First-principles data

Crystal; System; Method; Remark; Result
grain boundary diffusion of Ta along the Σ7 (321)[-111] symmetric tilt boundary in fcc Rh; -; GGA-PBEsol; the same calculation in r2SCAN missed its lab check; "relative energy of substitutional Ta, referenced to the most stable Ta state there 0.00 eV; energy of the Ta_Rh–V_Rh pair relative to the most stable Ta state there 1.03 eV"
diamond cubic elemental silicon; substitutional arsenic adjacent to the silicon self-interstitial, net spin moment: 1 μB for charge +2, 0 μB for charge +1, metastable defect configuration for charge +1; HSE06; "one charge is never the lowest (negative U); it has rearranged away from the named sites; the pair isn't bound at some charges; from an extrapolated curve; such barriers missed their lab check, and real ones can be far lower"; hole capture barrier E_b (classical, CCD, initial charge state q = +1) 0.01 eV
OH-terminated amorphous HfO2 (6.7 OH nm⁻²); "band of the bend of OH bonded to two Hf (the 3rd highest in wavenumber of 6 such; one mode per cell) at the reacting site before the step O-H* + O-HfCl3* → (O)2HfCl2* + HCl (earlier: HfCl4 binds at O-H and loses Cl as HCl), 1.2 nm² supercell"; GGA-PBEsol; "not checked against measurements; one small patch, and a learned potential made the glass"; IR band intensity per simulation cell (electric field along the surface normal) 9.9 km/mol
O-covered Pt(111) (0.25 ML, fcc sites, 2×2); "surface O atom (bonded to Pt, and to C of the adsorbate; 0.9 Å above the adsorbate-free surface's top heavy atom) beside reacted acetic acid (split into C2H3O (on O and Pt) and OH (on Pt)), surface coverage 0.94 nm⁻²"; PBEsol ΔSCF on r2SCAN+rVV10 geometries; other products may be lower; BE(O 1s) relative to the Fermi edge with single-line experimental calibration 530.94 eV
reaction of SnCl2F2 with HF to form SnClF3 and HCl in the gas phase; -; CCSD(T)//ωB97X-D3(BJ); "the same calculation in ωB97M-V missed its lab check on activation energies; its basis overbinds saddles with such heavy atoms, so the barrier is probably too low"; ΔH‡ (298 K, singlet path, vs. separated reactants) 57.2 kJ/mol
CH3CHO* on Ir(100); -; rev-vdW-DF2; "this method missed its lab check; some starts fell apart, so it may be short-lived"; "E_ads (negative if bound) -1.17 eV; formation energy relative to CH4(g), H2O(g) and H2(g) 1.38 eV"
OH⁻-induced Si-O bond cleavage of the Si(CH2OH)(OH)2-OSiH3 cluster (low-k film or silane monolayer model) in aqueous solution; associative pathway, 3 additional explicit waters, etchant concentration 1 mol/L; LC-ωPBE-D3(BJ)/SMD//B3LYP-D4; "this method missed its lab check; the change with temperature is unreliable"; log10 of the pseudo-first-order Eyring rate constant per bond in s⁻¹ at 80 °C and 1 mol/L etchant 4.9
perovskite BaTiO3 with 6 Ca for Ba and 6 Zr for Ti in 8 formula units; one quasi-random cell, stress-free, space group Cc; r2SCAN+rVV10; not checked against measurements; "ECoN(Ca) 6.7; maximum atomic displacement of Ca relative to its ideal position 0.49 Å; average bond length d_av of Zr 2.090 Å; shortest bond distance involving zirconium 2.034 Å; ECoN(Zr) 5.9; maximum atomic displacement of Zr relative to its ideal position 0.13 Å"